Simulation summary

amorphous In-Ga-Zn oxide (In:Ga:Zn = 2:2:1), In atom (bonded to 5 O; to 6 O without the defect; 3.83 Å from the defect) at interstitial H (charge -1; as H on metal; nearest metals Ga at 1.6 Å, In at 1.9 Å, Ga at 2.7 Å, Zn at 3.1 Å and Ga at 3.2 Å) / r2SCAN meta-GGA (remark: such values missed their lab check, which had only other elements; a learned potential made the glass; usually not the lowest form at this charge) / ¹¹⁵In NQCC (C_Q) -123 MHz / asymmetry parameter η of the electric field gradient tensor 0.47
Si(110) covered with hydrogen except at the reacting site, band of the Si-H stretch of SiH3 bonded to Ge (2 modes per cell) at the reacting site after the step SiH4(g) → SiH3* + H* (at two bonded surface atoms (bare Ge and bare Ge)), 1.3 nm² cell / DFT (PBEsol) (remark: not checked against measurements; the product may have lower forms; rough, from few k-points) / sum of the two in-plane components of the infrared intensity per cell 120 km/mol
Mo(C$_6$H$_6$)$_2$ on bare alpha-MoO$_3$(010), coverage 0.77 per nm², intact / r2SCAN+rVV10 (remark: the gap nearly closes, so it's sensitive to the cell and method; at best metastable, as a reacted form is lower in r2SCAN+rVV10) / net atoms-in-molecules (Bader) charge on the adsorbate 0.97 e / ΔE$_{vac}$ on adsorption -3.17 eV / adsorbate magnetic moment, Hirshfeld spin analysis, magnitude 0.90 μB
gas-phase reaction Al(NMe2)3 → AlH(NMe2)2 + MeN=CH2 / ωB97M(2)//PBE0-D3(BJ) (remark: not checked against measurements) / ΔH$_{rxn}$ at 298 K 166.0 kJ/mol